## amorphous In-Ga-O with In:Ga = 1:5, Ga atom (bonded to 4 O at 1.83 to 1.88 Å), quenched structure 7, no defects
r2SCAN results
remark: such values missed their lab check; a learned potential made the glass; the sign means little, as η is near 1
⁷¹Ga C_Q: -7.6 MHz
η_Q: 0.90

## bare tetragonal SrTiO3(001), TiO2-ended, ordered monolayer of the phosphonic acid C18H39O3P (R-PO(OH)2 → RPO3H* + H*, R = octadecyl, H* on a surface anion), 4.95 molecules per nm², 3 per cell
r²SCAN+rVV10 on rev-vdW-DF2 geometries results
remark: this kind of calculation missed its lab check; such changes were mostly too negative
WF shift vs. uncoated substrate (flat-band vacuum-level step): -0.73 eV

## reaction Ti(CH3)Cl3* → Ti(CH3)Cl2* + Cl* on Al-terminated γ-TiAl(110) precovered with 6.6 C2H5 per nm², supercell area of 1.37 nm²
harmonic transition-state theory on optB88-vdW//rev-vdW-DF2 results
remark: the same calculation in rev-vdW-DF2 missed its lab check on clean surfaces' barriers; the barrier may be far too high, as the path may not begin at the reactant's lowest pose; the surface itself rearranges; the layer rearranges into a higher form than its reference, and a lower one may exist; may include a further rebuilding of the surface; the barrier may be far too high, as the top wasn't joined to the reactant; no saddle, as the path falls straight to the products; may be too fast, as any rise to the separated fragments isn't counted
log₁₀ of the reaction probability per gas-surface collision at 300 °C, without blocking by the layer: -18.2

## Sn_In near the a-Al2O3/a-In3GaZn2O8 interface, site in the amorphous In3GaZn2O8 film, 6.6 Å off interface 1, CN = 6 (O)
HSE06 results
remark: one site in one model; shallow levels aren't counted
thermodynamically stable charge state for all Fermi levels in the gap of amorphous In3GaZn2O8: 1 e

## (100) surface of LiF, reaction Li(CF3COO)* → Li vacancy + Li(CF3COO)(g) at a top Li atom (originally bonded to 5 F), 1.18 nm² supercell
HSE06-D3(BJ)//r²SCAN+rVV10 results
remark: not checked against measurements
energy change on desorption of the etch product: 3.38 eV

## cubic CoSi2 (cobalt silicide) (space group Fm-3m, No. 225), cleavage fracture on a (111) plane decorated with Mn_Co substitutional defects, fluorite-type structure, 2.05 Mn per nm² (1 per 4 primitive surface cells), charge-neutral cell, cleaved between atomic planes 1.53 Å apart, Si-terminated on both sides, Mn on the relaxed surface after cleavage
r2SCAN results
q_Bader(Mn): 0.14 e
minimum Mn-Si distance: 2.373 Å
signed perpendicular distance Δz of Mn above the outermost atom of the host: -0.34 Å
Mn magnetic moment: 2.79 Bohr magnetons

## cubic diamond (C), sodium substitutional, spin magnetic moments of 2 and 3 μB in charge states +1 and 0, respectively, metastable in charge state +1
HSE06 results
remark: may be a broken-symmetry spin state
(+1/0) defect level above the top of the valence band: 1.44 eV
donor ionization energy (+1/0): 3.86 eV

## oxygen vacancy near the interface of (0001)-oriented GaN with HfO2, 3.3 Å deep in a-HfO2 on Ga-face GaN (0001), interface 1, 4 Hf neighbours
HSE06 results
remark: one site in one model; one charge is only metastable; the glass itself may hold the carrier; not converged with the cell's size; this method missed its lab check
E_t − E_v (-1/-2), a-HfO2: 4.47 eV
trap level (-1/-2) below E_C of a-HfO2: 1.09 eV

## dissociation of adsorbed Mo((CH3)3CN)2(N(CH3)2)2 into Mo((CH3)3CN)2(N(CH3)2) and N(CH3)2, both adsorbed, on molybdenum (110) precovered by 14.3 Zn atoms per square nanometre, supercell area of 1.75 nm²
rev-vdW-DF2 results
remark: DFT didn't follow the whole path
Mo-N bond length in the transition state (breaking bond): 3.24 Å
abs(ν_imag) at the TS, rigid slab: 52 cm-1
net Bader charge of the adsorbate at the transition state: -0.48 e
ΔE_ZPE‡ for the forward reaction: -0.07 eV

## WS2 monolayer, one impact of a neutral 5 eV H atom, normal incidence, impact line 0.49 Å from a top S atom and 1.42 Å from a W atom 1.6 Å below the top, slab at 0 K, at peak force on the projectile
r²SCAN+rVV10 on r²SCAN geometries results
remark: not checked against measurements; one trajectory, not a mean
E_pot relative to the resting slab plus the isolated projectile: 3.50 eV

## a single Ga adatom on monolayer h-BN
transition-state theory on HSE06//r²SCAN+rVV10 with r²SCAN+rVV10's prefactor results
remark: the same calculation in r2SCAN+rVV10 missed its lab check on barriers; only a scale, as the barrier is under 3 kT
Γ_hop per path in the easiest direction at 25 °C: 4.6e+11 s⁻¹
Γ_hop per path in the easiest direction at 100 °C: 5.1e+11 s⁻¹
Γ_hop per path in the easiest direction at 250 °C: 5.7e+11 s⁻¹
Γ_hop per path in the easiest direction at 400 °C: 6.1e+11 s⁻¹

## O grain boundary diffusion along the Σ9 (221)[1-10] symmetric tilt boundary in fcc Ag
PBEsol results
remark: the same calculation in r2SCAN missed its lab check
diffusion barrier of interstitial O along [1-10]: 0.18 eV
diffusion barrier of interstitial O along [11-4]: 1.13 eV

## thermal ALD of Cu on the Cu(111) surface from alternating pulses of [CuCl]3 and (CH3)2NNH2, doses: 10 Pa for 2 s then 100 Pa for 10 s, with 5 s purges
a mean-field microkinetic model on RPBE//rev-vdW-DF2 (worse than guessing on published processes) results
remark: this model missed its lab check; growth may be false or begin too cold, as the functionals may put it too far downhill; no growth of Cu
net areal density of Cu atoms added per cycle at 100 °C: 0.00 atoms/nm²
net areal density of Cu atoms added per cycle at 200 °C: 0.00 atoms/nm²
net areal density of Cu atoms added per cycle at 300 °C: 0.00 atoms/nm²
net areal density of Cu atoms added per cycle at 400 °C: 0.00 atoms/nm²

## gaseous Rh(C5Me5)(cod), name: (1,5-cyclooctadiene)(pentamethylcyclopentadienyl)rhodium
G0W0@ωB97X-D3(BJ)//ωB97X-D3(BJ) results
remark: not checked against measurements
binding energy of occupied level 19, counted from the highest, with levels of like energy grouped: 14.6 eV
binding energy of occupied level 20, counted from the highest, with levels of like energy grouped: 15.0 eV
binding energy of occupied level 21, counted from the highest, with levels of like energy grouped: 15.3 eV
binding energy of occupied level 22, counted from the highest, with levels of like energy grouped: 16.1 eV
binding energy of occupied level 23, counted from the highest, with levels of like energy grouped: 16.6 eV
binding energy of occupied level 24, counted from the highest, with levels of like energy grouped: 16.8 eV

## 4H-SiC (space group P6_3mc, No. 186), pair made of arsenic replacing silicon and boron replacing carbon, 4H polytype, charge +1, spin 1/2, on the quasi-cubic site of C and the quasi-cubic site of Si, about C1 symmetry, nucleus: B with 3 Si at 1.93 to 2.00 Å and 1 As at 1.94 Å, part of the defect and with the most spin
HSE06 results
remark: probably depends on the cell's size
nuclear quadrupole coupling constant of ¹¹B: -1.60 MHz
quadrupolar asymmetry parameter η_Q: 0.51
net spin within the atom's Voronoi cell: 0.291 electrons
net s-electron spin within the atom's projector augmented-wave sphere: 0.009 electrons
p-orbital spin population in the atom's PAW sphere: 0.171 electrons

## the reaction CH3* → CH2* + H* on Al/Ir-terminated IrAl(110) precovered with 7.8 CH3 per nm², 1.02 nm² cell
harmonic transition-state theory on optB88-vdW//rev-vdW-DF2 results
remark: the same calculation in rev-vdW-DF2 missed its lab check on clean surfaces' barriers
log10 of the rate constant of the forward reaction in s⁻¹ at 200 °C: 7.1
log10 of the rate constant of the forward reaction in s⁻¹ at 300 °C: 8.1
log10 of the rate constant of the forward reaction in s⁻¹ at 400 °C: 8.9
log₁₀(k_−1/s⁻¹), reverse step, per site with θ = 1 for each reacting adsorbate, T = 300 °C: 5.1

## CH3C(C)NCCHN* → CH3C(C)NC* + HCN* on the Al/Co-terminated CoAl(110) surface with 14.3 preadsorbed Al atoms/nm², supercell area of 0.91 nm²
RPBE//rev-vdW-DF2 results
remark: not checked against measurements; an adsorbed state may be short-lived
surface reaction energy ΔE, each adsorbate in its own cell: 0.62 eV

## gaseous GeH3(OMe), name: methoxygermane
binary-encounter-Bethe (BEB) theory on G0W0 levels//ωB97X-D3(BJ) results
remark: not checked against measurements
total electron ionization cross section at 12 eV: 0.174 Å²
total electron ionization cross section at 15 eV: 1.10 Å²
total electron ionization cross section at 20 eV: 3.24 Å²
total electron ionization cross section at 30 eV: 6.37 Å²
total electron ionization cross section at 50 eV: 8.83 Å²
total electron ionization cross section at 70 eV: 9.31 Å²

## aqueous reaction CH3C(O)OOH + SiF3(Si(GeH3)2(SiH3)) → CH3COOH + SiF3(OSi(GeH3)2(SiH3)), in pure water, 1 M undissociated molecules, continuum solvation only
ωB97M-V/SMD//B3LYP-D4 results
remark: checked against only a few measurements
ΔG at 25 °C: -503.0 kJ mol⁻¹
electronic reaction energy ΔE: -508.2 kJ mol⁻¹

## one Re atom on free-standing monolayer 1H-MoTe2 with one Mo vacancy, at its deepest site
r²SCAN+rVV10 results
distance of the atom from the monolayer mid-plane: 0.00 Å
net atomic charge of Re from Bader analysis: 0.19 e
Hirshfeld magnetic moment of Re: 0.40 Bohr magnetons
total spin magnetic moment: 1 Bohr magnetons
minimum Re–Te distance: 2.68 Å

## cleavage of the Si–Ge bond by HF in water for the Si(GeH3)(OH)2-GeH3 cluster model of SiGe, no additional explicit waters, 1 M etchant, direct pathway without adduct formation
r²SCAN-D4/SMD//B3LYP-D4 results
remark: this method missed its lab check; ωB97M-V's barriers for Ge and SiGe are far above those from measured etch rates
Gibbs free energy of activation ΔG‡ at 25 °C for the greatest climb from the reactants or any previously reached minimum: 136.4 kJ mol⁻¹
base-10 logarithm of the per-bond Eyring rate in s⁻¹ at 25 °C and an etchant concentration of 1 mol L⁻¹: -11.1

## gaseous Cu(acac)(C2Me2), name: (acetylacetonato)(2-butyne)copper
G0W0@ωB97X-D3(BJ)//ωB97X-D3(BJ) results
remark: not checked against measurements
binding energy of occupied level 7, counted from the highest, with levels of like energy grouped: 10.3 eV
binding energy of occupied level 8, counted from the highest, with levels of like energy grouped: 10.8 eV
binding energy of occupied level 9, counted from the highest, with levels of like energy grouped: 11.5 eV
binding energy of occupied level 10, counted from the highest, with levels of like energy grouped: 12.0 eV
binding energy of occupied level 11, counted from the highest, with levels of like energy grouped: 12.6 eV
binding energy of occupied level 12, counted from the highest, with levels of like energy grouped: 13.3 eV

## pristine (010) facet of Pnma NiSi (smallest lattice constant b), O atom (bonded to C; O-C 1.19 Å; one of 2 alike) of intact adsorbed dicobalt hexacarbonyl tert-butylacetylene, at a coverage of 0.44/nm²
RPBE ΔSCF on r²SCAN+rVV10 geometries results
remark: its lab check passed, but had no case like this; the thin slab distorts; the surface is metastable, as it has a lower form; partly dissociated, with a bond stretched by over 18%; a bond of the surface opens
BE(O 1s) relative to the Fermi edge with single-line experimental calibration: 530.77 eV

## Ta_Si at the CoSi2(111) (Si-terminated)/TaN(0001) (WC-type, N-terminated) coincidence interface, one solute per 0.86 nm² of interface, lattice-matched at 7:12 surface cells with a 10.9° twist, mismatch strain of -2.2% and -2.2% taken up by TaN
PBEsol results
remark: the same calculation in r2SCAN missed its lab check; an idealized interface, with no sites tried inside the TaN; a lower structure may exist; the clean interface may be only metastable; the conductor would break within itself first; the fracture surfaces are metastable
Δ(2γ_int) per solute atom in the Rice-Wang model, solute on the TaN fracture surface (negative = embrittling): -0.05 eV

## clean (0001) surface of hexagonal La2O3, Mo atom (bonded to 6 F, and to O of the surface) of intact adsorbed MoF6, at a coverage of 0.83/nm²
r²SCAN ΔSCF on r²SCAN+rVV10 geometries results
remark: its lab check passed, but had no case like this; partly dissociated, with a bond stretched by over 18%; its calibration, in a metal, may not carry over; at best metastable, as a reacted form is lower; a bond of the surface opens; a little less sure, as it converged slowly; functionals disagree widely; less sure for a transition metal in a compound
Mo 3d5/2 binding energy (referenced to the vacuum level of the adsorbate-free surface, calibrated to one measured line): 238.33 eV

## anatase TiO2, yttrium replacing titanium, net magnetization 2 μB (q = +1), 1 μB (q = 0)
HSE06 results
remark: the same atoms are lower as another defect; such values missed their lab check
1D effective phonon energy ħΩ, charge +1, +1/0 CCD: 35 meV
Franck–Condon energy E_FC in final charge state 0, from the ground-state geometry of initial charge state +1: 1.55 eV
S_HR in charge state 0, from the geometry of charge state +1: 36
1D effective phonon energy ħΩ, charge 0, +1/0 CCD: 39 meV
luminescence band width at 0 K for capture of an electron by the defect with charge +1: 0.60 eV

## In substituting for Al at the Σ5 (310)[001] symmetric tilt grain boundary in θ-CuAl2, one solute atom per 0.91 nm²
RPBE results
remark: not checked against measurements
E_seg at the most stable segregation site, relative to a substitutional site in bulk CuAl2 (negative if bound): -0.33 eV

## amorphous Ga-Zn-O with Ga:Zn = 5:1, Ga atom (neighbours O at 1.82, 1.84 and 1.95 Å; H at 1.55 Å; nearest metal Ga at 3.12 Å; 1.55 Å from the defect) at an O vacancy holding one H (charge +1; as H on metal; the missing O was bonded to 3 Ga; nearest metals Ga at 1.8 Å, Ga at 2.1 Å, Ga at 2.9 Å, Ga at 3.1 Å and Ga at 3.7 Å)
r2SCAN results
remark: such values missed their lab check; a learned potential made the glass; includes a lasting rearrangement of the glass
⁷¹Ga C_Q: -31.6 MHz
η_Q: 0.79

## rupture of the Si-N bond between Si(NH2)2 and NH in ring Si(NH2)2NH(SiH2NH)3 (cluster model of silicon nitride) by HF with H3O⁺ in water, 3 more waters included explicitly, 1 mol dm⁻³ etchant with its components already associated, proceeds associatively, not by the lowest path found
r²SCAN-D4/SMD//B3LYP-D4 results
remark: this method missed its lab check; the vibrations don't confirm a saddle; ωB97M-V's Si-N barriers are far below those from measured etch rates
Gibbs free energy of activation ΔG‡ at 25 °C for the greatest climb from the reactants or any previously reached minimum: 60.5 kJ mol⁻¹

## aqueous cleavage of the Si-P bond of SiH2(OH)-PH2 (a cluster model of phosphorus-doped silicon) by water (helped by NH3), with 3 extra explicit water molecules and 1 M etchant, via an associative route
r²SCAN-D4/SMD//B3LYP-D4 results
remark: this method missed its lab check
ΔG(separated reactants → product complex) at 25 °C: -61.3 kJ mol⁻¹

## amorphous In-Ga-O with In:Ga = 2:1, O atom (bonded to 2 In and 2 Ga; to 1 In and 2 Ga without the defect; 3.45 Å from the defect) at interstitial H (charge +1; as a hydroxyl; nearest metals In at 2.6 Å, In at 2.8 Å, In at 2.8 Å, Ga at 3.3 Å and In at 3.6 Å)
r2SCAN results
remark: such values missed their lab check; a learned potential made the glass
C_Q(¹⁷O): 3.24 MHz
η_Q: 0.53

## orthorhombic IrSi (iridium silicide) (space group Pnma, No. 62), iron replacing iridium, chemical-potential range limited by precipitation of the pure elements or by vacancies forming spontaneously, without other compounds as competing phases
PBEsol on r²SCAN geometries results
remark: not checked against measurements
solution energy of Fe under Ir-rich conditions, relative to bulk Fe: 0.75 eV
solution energy of Fe under Si-rich conditions, relative to bulk Fe: -0.71 eV